PtSeS (space group C2/m) (calculated at 300 K) was studied in r²SCAN+rVV10, where its median mean free path (MFP) of heat-conducting phonons equals 210 nm, its median phonon group velocity (heat-carrying modes) equals 2.6 km/s and its median lifetime of the phonons responsible for heat conduction equals 61 ps.
Within r²SCAN, Mg4ZnO5 (space group C2/m) (calculated at 600 K) is found to have a grain-interior phonon thermal conductivity parallel to a at 100 nm grain size of 5.5 W m-1 K-1, a κL along b in a single 100 nm grain of 7.2 W m-1 K-1 and a c-axis κph within one 100 nm crystallite of 4.9 W m-1 K-1.
CrSbSe4 (space group C2/m) was studied in r²SCAN+rVV10, where its average phonon frequency of the Cr atoms equals 221 1/cm, its average phonon frequency of the Sb atoms equals 136 1/cm and its average phonon frequency of the Se atoms equals 144 1/cm.
Y2CrO6 (space group C2/c) (calculated at 300 K) was studied in r²SCAN, where its lattice contribution to the thermal conductivity parallel to a equals 1.4 W m-1 K-1, its lattice thermal conductivity along [010] equals 2.0 W m-1 K-1 and its LTC along the c-axis equals 1.9 W m-1 K-1.
Within r²SCAN+SOC, holes in Sr2Cu2ZnO2S2 (space group I4/mmm) is found to have a peak τ-scaled power factor σS²/τ at room temperature under the constraint abs(S) ≥ 100 μV K⁻¹ of 6.8 ×10¹⁰ W/(m K² s) and a peak τ-scaled power factor σS²/τ at 600 K under the constraint abs(S) ≥ 100 μV K⁻¹ of 15 ×10¹⁰ W/(m K² s).
Within r²SCAN, Li4Ca2MgSi2N6 (space group C2/m) (calculated at 600 K) is found to have a lattice component of thermal conductivity (κl) of 4.0 W m-1 K-1, an isotopically pure κph of 4.1 W m-1 K-1, a lattice thermal conductivity of a polycrystal with 100 nm grains of 3.5 W m-1 K-1, a lattice thermal diffusivity (D_lat) of 1.2 mm²/s, a volumetric specific heat at constant volume of 3.48 MJ/(m³ K) and a specific-heat-weighted anharmonic phonon linewidth in percent of frequency of 5.0.
orthorhombic palladium disulfide was studied in r²SCAN+SOC (remark: The undoped crystal's own electrons and holes change the coefficient by 10 μV/K or more up to 10¹⁹ per cm³ at 300 K, up to 10²⁰ at 600 K and up to 10²⁰ at 900 K, and the second set's often at heavier doping and lower temperature too. Those values, of which some even have their sign reversed, hang on the gap, and on giving electrons and holes the same relaxation time. r2SCAN usually makes a gap too narrow. HSE06 gives these bands a gap of 0.86 eV), where its intrinsic σ/τ along the a axis at room temperature equals 0.49 ×10¹⁸ per Ω m s, its intrinsic σ/τ along the a axis at 600 K equals 2.5 ×10¹⁸ per Ω m s, its intrinsic σ/τ along the a axis at 900 K equals 5.6 ×10¹⁸ per Ω m s, its b-axis electrical conductivity per relaxation time σ/τ of the undoped material at room temperature equals 0.78 ×10¹⁸ per Ω m s, its b-axis electrical conductivity per relaxation time σ/τ of the undoped material at 600 K equals 4.1 ×10¹⁸ per Ω m s and its b-axis electrical conductivity per relaxation time σ/τ of the undoped material at 900 K equals 8.8 ×10¹⁸ per Ω m s.
Within HSE06+SOC, electrons in AgSbTe2 (space group R-3m) is found to have an absolute Seebeck coefficient S(T = 600 K) at doping level N = 1e+18 cm⁻³ of 27 uV/K, an absolute Seebeck coefficient S(T = 600 K) at doping level N = 1e+19 cm⁻³ of 25 uV/K, an absolute Seebeck coefficient S(T = 600 K) at doping level N = 1e+20 cm⁻³ of 8 uV/K and an absolute Seebeck coefficient S(T = 600 K) at doping level N = 1e+21 cm⁻³ of -55 uV/K.
Within r²SCAN, Sr4IrO6 (space group R-3c) is found to have a u_rms,∥c(Sr, 298 K) of 0.076 Å, an rms displacement of Sr perpendicular to c at 298 K of 0.082 Å, a u_rms,∥c(Ir, 298 K) of 0.054 Å, an rms displacement of Ir perpendicular to c at 298 K of 0.060 Å, a u_rms,∥c(O, 298 K) of 0.079 Å and an rms displacement of O perpendicular to c at 298 K of 0.089 Å.
Electron carriers in C3H8CaNO7P (space group P21) was studied in HSE06+SOC, where its absolute Seebeck coefficient S(T = 300 K) at doping level N = 1e+18 cm⁻³ equals -634 uV/K, its absolute Seebeck coefficient S(T = 300 K) at doping level N = 1e+19 cm⁻³ equals -436 uV/K, its absolute Seebeck coefficient S(T = 300 K) at doping level N = 1e+20 cm⁻³ equals -242 uV/K and its absolute Seebeck coefficient S(T = 300 K) at doping level N = 1e+21 cm⁻³ equals -80 uV/K.
Within HSE06+SOC, BeCdSi2As4 (space group I-4) is found to have an intrinsic Seebeck coefficient at 900 K of -173 uV/K.
Within r²SCAN+rVV10, C2H8Br3CuNO (space group P-1) (remark: without LO-TO splitting) is found to have a top zone-centre optical mode of 3514 1/cm.